Calculated properties

amorphous InGaZnO4 (cooled at 270 K/ps), Zn atom (bonded to 4 O; 3.94 Å from the defect) at an O vacancy (charge 0; the missing O was bonded to 2 In and 1 Zn; nearest metals Zn at 1.7 Å, In at 1.9 Å, In at 2.4 Å, Zn at 2.9 Å and Zn at 3.1 Å) by r2SCAN (remark: such values missed their lab check; a learned potential made the glass) => C_Q (e²qQ/h) of ⁶⁷Zn -14.6 MHz, EFG asymmetry parameter η 0.73